| compound | space group | case | method | remark | result |
|---|---|---|---|---|---|
| tetragonal GeSc$_2$Te$_4$ (100) surface | I$\bar{4}$m2 | 5.8 Å film | r²SCAN | - | mean nearest-neighbour (NN) spacing 2.777 Å; extent of the slab's atomic coordinates along the surface normal 3.769 Å; smallest interatomic separation 2.734 Å |
| cubic Co$_4$InO$_8$ | F$\bar{4}$3m | $\mathrm{Rh_{Co}}$, 1 in 8 | r²SCAN | - | density of states within about 0.4 eV of the Fermi energy 0.651 states/eV per atom; spin polarization near E$_F$ -39.52 %; net magnetic moment of the simulation cell (spin only) 1.998 μ_B; maximum atom-resolved spin moment 0.254 μ_B |
| tetragonal NbPd$_5$Ag$_2$ | I4/mmm | - | GGA-PBEsol | doubtful: it relaxed to a cell whose proportions differ from the given one's by over 8% | density of states within about 0.4 eV of the Fermi energy 0.485 states/eV per atom |
| orthorhombic BaTeSeS | Pmm2 | - | LDA | doubtful: it includes the strain energy of another functional's geometry | energy of mixing ΔE$_{mix}$ (reference states: BaTeSe$_2$ and BaTeS$_2$, both in space group P4mm) 15.65 meV atom⁻¹ |
| cubic LiGaSi (110) surface | F$\bar{4}$3m | 10.3 Å film | GGA-PBEsol | - | surface energy σ 1.06 J/m² |
| scheelite-type barium molybdate | - | $\mathrm{Pb_{Mo}}$, 1 in 4 | HSE | - | calculated energy of the lowest unoccupied state relative to the highest occupied state 2.731 eV; net magnetic moment of the simulation cell (spin only) 2 μ_B; maximum atom-resolved spin moment 0.903 μ_B |
| CdYCu | P-62m | - | LDA | doubtful: it includes the strain energy of another functional's geometry | formation enthalpy -0.32 eV per atom |
| Zr3HfTi2Pd6 | Cmmm | - | LDA | - | density of states within about 0.4 eV of the Fermi energy 1.056 states/eV per atom |
| corundum-type indium oxide | - | $\mathrm{Sc_{In}}$, 1 in 16 | GGA-PBEsol | - | substitution energy E$_{sub}$ -4.79 eV |
| orthorhombic CsHO (100) surface | Pnma | 8.8 Å film | GGA-PBEsol | - | electron affinity (EA) 0.81 eV |
| Bi4Se3O4 | Amm2 | - | GGA-PBEsol | - | calculated max. energy gap near E$_F$ 0.525 eV; calculated energy of the lowest unoccupied state relative to the highest occupied state 0.525 eV |
| CrMnRuSb | F-43m | neutral Mn-on-Sb antisite, 32-atom cell | GGA-PBEsol | doubtful | density of states within about 0.4 eV of the Fermi energy 0.498 states/eV per atom; spin polarization near E$_F$ 76.61 %; net magnetic moment of the simulation cell (spin only) 18 μ_B; maximum atom-resolved spin moment 3.493 μ_B |
| PdCu2 | I4/mmm | (001) surface, 4.5 Å film | r²SCAN | - | density of states within about 0.2 eV of the Fermi energy 0.387 states/eV per atom |
| tetragonal Mg$_2$Pt$_9$Sb | P4/mmm | $\mathrm{Li_{Mg}}$, 1 in 8 | GGA-PBEsol | - | substitution energy E$_{sub}$ 0.94 eV |
| monoclinic Ti$_4$RuNi$_3$Si$_4$ | Pm | $\mathrm{Sb_{Si}}$ (site 4 of 4), 1 in 8 | SOGGA | - | density of states within about 0.4 eV of the Fermi energy 0.675 states/eV per atom |
| In4Al4As3Sb5 | Fmm2 | neutral Al vacancy (next to 2 As and 2 Sb), 32-atom cell, from the pure elements | PET-OMAD-S (machine-learned potential) | - | defect formation enthalpy ΔH$_f$ 2.45 eV |